Task: estimate the evGW@r2SCAN result for Ca1 Se2 Sn1 (R-3m, No. 166) (at the lattice parameters of SrSnSe2).
Answer: calculated VBM–CBM gap 1.72 eV

Q: What does DFT (PBEsol) give for Ag2 Mg1 Se4 Si1 (Pmn2_1, No. 31)?
A: The calculated VBM–CBM gap is 0.83 eV.

Task: estimate the HSE12s result for Ag1 Cu3 Lu1 Mg1 (R3m, No. 160) (at the lattice parameters of MgScCu3Ag).
Answer: calculated VBM–CBM gap 0.00 eV

Task: estimate the AM05 result for Ga2 Pt1 Rh3 (P2/m, No. 10) (+3% (001) biaxial strain, out-of-plane dimension fixed).
Answer: calculated VBM–CBM gap 0.00 eV

Q: What does HSE06 hybrid DFT give for Ba1 S5 Sr4 (I4/mmm, No. 139)?
A: The calculated VBM–CBM gap is 3.31 eV.

Q: What does HSE06 hybrid DFT give for Ga1 Ir2 Ta1 (I4/mmm, No. 139)?
A: The calculated VBM–CBM gap is 0.00 eV.

Task: estimate the OFR2 result for As6 Hf4 Pb1 Sn1 (I-42m, No. 121).
Answer: calculated VBM–CBM gap 0.00 eV

Q: What does DFT-LDA give for LaSi2NbO8 (I-4m2) (on the lattice of YSi2NbO8)?
A: The calculated VBM–CBM gap is 2.40 eV.

Q: What does HSE06 hybrid DFT give for NaIn3P2Te2 (P-4m2) (-3% biaxial strain in the (001) plane)?
A: The calculated VBM–CBM gap is 1.05 eV.

Measurements on Cu1 O2 Sc1 (phase not stated) find an optical gap of 3.3 eV.
Q: What does DD-r2SCANH give for Cu1 O2 Sc1 (C2/m, No. 12)?
A: The calculated VBM–CBM gap is 3.99 eV.

Q: What does HSE06 hybrid DFT give for Al2 Se4 Te1 (I4/m, No. 87)?
A: The calculated VBM–CBM gap is 2.23 eV.

Task: estimate the HSE06 hybrid DFT result for Tl3NbO4 (Imm2).
Answer: calculated VBM–CBM gap 3.37 eV